- NiOsY2Ge4 in Amm2: PBEsol bulk modulus K 113 GPa